Ca2OS (Pmmn, orthorhombic); HSE06; theoretical Eg^dir: 3.530 eV
Sr4SeTe3 (Cmmm), +2.4% uniaxial strain along [100]; DSH; theoretical Eg^dir: 2.878 eV